Crystal  Case  Theory  Largest O-Ge-O angle [degrees]
gaseous GeMe(OMe)3⁺  doublet, cation of: trimethoxy(methyl)germane  ωB97X-D3(BJ)  110